DFT results

compound & space group & case & functional & remark & result \\
\hline
AlAuSe$_2$ & Pmn2$_1$ & ultrathin sheet, 3 ML & HSE06@PBE & doubtful & ionization energy 5.52 eV \\
defect chalcopyrite CdGa$_2$Se$_4$ & - & Tl-for-Cd substitution (Tl$_{\mathrm{Cd}}$), 1 out of 5 & PBEsol & - & lattice constant a 5.790 Å; lattice constant c 10.77 Å; mean distance from the doped site to its 4 nearest neighbours 2.823 Å; change in volume per atom 1.765 % \\